DFT results

## Se₂S (P2₁), -3.6% biaxial strain in the (001) plane
MN15-L results
remark: doubtful
mean electron mass: 0.62 electron masses

## C6H10N4O (P-1)
r²SCAN+D3(BJ) results
remark: doubtful
mean electron mass: 3.39 electron masses

## HfZrPdS₆ (P1), +2% biaxial strain in the (010) plane, other dimensions held
rev-vdW-DF2 results
mean electron mass: 0.43 electron masses

## Ti3Si4C7 (R3m)
r²SCAN results
remark: doubtful
mean electron mass: 0.80 electron masses